DFT results

| Compound | Symmetry | Theory | ΔV/V_0 on Li insertion [%] | V_avg for Li intercalation [V] | Energy above the convex hull of competing phases when fully loaded with lithium [meV per atom] | Incorporated Li content x (atoms/f.u.) | avg. E_bind per interstitial Li atom [eV] |
|---|---|---|---|---|---|---|---|
| GdY3V4O16 | C222 | r2SCAN+U | 6.7 | 1.30 | 111 | 4 | 1.30 |